crystal; symmetry; case; theory; remark; result
Co4Al3Si; P4/mmm, no. 123; -; r2SCAN; -; "DOS within ~0.2 eV of EF 0.306 states/eV per atom; spin polarization near the Fermi level 56.66 %; highest spin magnetic moment among all atomic sites 0.724 μ_B"
K2Te; Fm-3m, no. 225; +4.5% uniaxial strain along [001], other dimensions held; MN12-SX; -; computed Eg 2.1 eV
CsRbPdH4; Pmmm; -; LC-ωPBE; without LO-TO splitting; ω_max(Γ) 1897 1/cm
Zn2FeH6; Fm-3m, no. 225; -; PBEsol; -; V/N 7 Å³/atom